Formula	Symmetry	Case	Theory	Remark	Result
tetragonal SiO₂	P4₁2₁2	low cristobalite, [100] uniaxial tensile loading, transverse and shear stresses relaxed	r2SCAN	this method missed its lab check	ideal tensile strength (first maximum of the true stress) 50.1 GPa; σ_ideal/E 0.855
CdS	F-43m	in tension along [110], other stresses relaxed	PBEsol	the same calculation in r2SCAN missed its lab check	ideal tensile strength (first maximum of the true stress) 5.97 GPa
Ru	P6₃/mmc	ordered alloy with Ta on 1 of 16 Ru sites, neutral Ru₁₅Ta supercell, space group P6̄m2, uniaxial tension along [0001], all other stress components relaxed	r2SCAN	not checked against measurements; run without spin, though a magnetic state lies lower at the highest stress; earlier instabilities weren't tested; the pure host has one before its peak	ideal tensile strength (first maximum of the true stress) 40.5 GPa; engineering tensile strain at peak stress 11.2 %; relative change in ideal tensile strength (ITS) compared with the undoped material -11.0 %
perfect fcc lattice of copper	-	ideal tension perpendicular to (221̄), 0 K, in-plane lattice held, zero shear strain, minimum-size cell with no slip freedom	r2SCAN	not checked against measurements	ideal tensile strength (maximum normal stress) 23.1 GPa